First-principles data

Formula	Case	Functional	Remark	Shift of the top interface's electron barrier from the stoichiometric interface's [eV]
a shorted capacitor of polar (Pca21) Hf0.5Zr0.5O2 (001) between Mo(110) electrodes	8 cation planes thick, ordered alloy, bcc Mo strained to fit the film, single domain, polarization counted from cubic fluorite, with Si in place of all the outermost cations at its top interface, polarized away from the top interface	LDA on r²SCAN+rVV10 geometries	not checked against measurements	0.12
short-circuited W(110)/Pca2_1-Hf0.5Zr0.5O2(001)/W(110) heterostructure	8 cation planes thick, ordered alloy, bcc W strained to fit the film, abrupt single-domain model, polarization counted from cubic fluorite, with 1 O added for each outermost cation at its top interface, polarized toward the top interface	PBEsol on r²SCAN+rVV10 geometries	not checked against measurements	-0.54